Q: What does HSE06 hybrid DFT give for Bi1 Sc4 Se3 in P2/c, monoclinic?
A: The calculated Eg is 0.00 eV.

Q: What does DFT (PBEsol) give for Lu2 S1 Se2 in C2/m, monoclinic (C2/m order) (remark: doubtful: it relaxed to a cell whose proportions differ from the given one's by over 8%)?
A: The calculated Eg is 1.16 eV.

Task: estimate the r2SCAN meta-GGA result for Al1 Ir7 in I4/mmm, tetragonal (on the lattice of Ni7Al).
Answer: calculated Eg 0.00 eV

Task: estimate the HSE12s result for C₈H₁₈N₂Se₄ in C2/m, monoclinic.
Answer: calculated Eg 2.28 eV

Q: What does HSE06+D3(BJ) give for C₆H₁₆ClN in P31c, trigonal (at 1.5 GPa)?
A: The calculated Eg is 7.53 eV.

Q: What does r2SCAN meta-GGA give for TaWO5 in C2/c (on the lattice of VWO5)?
A: The calculated Eg is 0.00 eV.

Task: estimate the DFT (PBEsol) result for Ga2 Nb1 Ta2 in P4/mbm, tetragonal.
Answer: calculated Eg 0.00 eV

Q: What does GW (G0W0@HSE06) give for Ag3 As2 La1 in P-3m1, trigonal?
A: The calculated Eg is 0.19 eV.

Q: What does HSE06 hybrid DFT give for PbGa2 in I4/mmm?
A: The calculated Eg is 0.00 eV.

Task: estimate the HSEsol result for Sr3TiSnO7 in I4mm.
Answer: calculated Eg 3.51 eV

Q: What does DFT (PBEsol) give for Cs2N3Br in P4/mbm?
A: The calculated Eg is 4.05 eV.

Q: What does DFT (PBEsol) give for F6 Ni1 Os1 in R-3, rhombohedral?
A: The calculated Eg is 0.00 eV.

Q: What does LDA+U give for Gd1 Pd1 Sn1 in P-62m, hexagonal?
A: The calculated Eg is 0.00 eV.

Task: estimate the MVS result for C1 Cl1 N1 in R3m, rhombohedral.
Answer: calculated Eg 6.80 eV

Task: estimate the HSEsol result for MnP-type WP in Pnma, orthorhombic.
Answer: calculated Eg 0.00 eV
In experiments on it, the band gap is 0 eV (B31, a metal, no gap).

Q: What does r2SCAN+D3(BJ)-ATM give for Al1 Mo5 W4 in P4/mmm, tetragonal?
A: The calculated Eg is 0.00 eV.